First-principles data

Compound	Space group	Theory	Harmonic average of the effective mass of holes over crystal directions [m_0]	Voigt–Reuss–Hill shear modulus [GPa]	Young's modulus (Voigt–Reuss–Hill average) [GPa]	Poisson's ratio (Hill)	vL (polycrystal) [km s⁻¹]
hafnium germanate	P2_12_12	PBEsol	1.513	80.98	215.5	0.331	6.244